formula; system; functional; remark; result
RuO4 on O-terminated TiN(111), with a full O layer occupying the next N layer's sites; non-dissociative adsorption, θ = 1.08 nm⁻²; rev-vdW-DF2; "an idealized termination; a bond of the surface opens"; shortest bond length between an O atom of the adsorbate and an Ti atom of the surface 1.76 Å
AlMe2(OiPr) adsorbed on bare C54-TiSi2(001); non-dissociative adsorption, θ = 0.64 nm⁻²; rev-vdW-DF2; "the thin slab distorts; the surface is metastable, as it has a lower form; a bond of the surface opens"; shortest bond length between an O atom of the adsorbate and an Ti atom of the surface 2.09 Å
EtCOOH adsorbed on bare anatase TiO2(101); non-dissociative adsorption, θ = 0.86 nm⁻²; r²SCAN+rVV10; -; "shortest bond length between an O atom of the adsorbate and an Ti atom of the surface 2.09 Å; r_min(H···O), hydrogen bond O–H···O with adsorbate as H donor 1.58 Å; largest change in d(C–O) from the free to the adsorbed molecule -0.058 Å; largest change in d(O–H) from the free to the adsorbed molecule 0.046 Å"